| compound | system | method | remark | C 1s binding energy (referenced to the vacuum level of the adsorbate-free surface, calibrated to one measured line) [eV] |
|---|---|---|---|---|
| dehydrated amorphous SiO2 surface exposing strained silicon atoms and bearing 1.4 free OH groups per square nanometer | C atom (in C9H17N2Zr; bonded to 3 H and N; one of 4 alike) of reacted ZrCp(NMe2)3 (split into C9H17N2Zr (on O) and C2H6N (on Si)), surface concentration Γ = 0.69 nm⁻² | HSE06 ΔSCF on r2SCAN+rVV10 geometries | its lab check passed, but had no case like this; one small patch, and a learned potential made the glass; the surface is metastable, as it has a lower form; other products may be lower | 290.80 |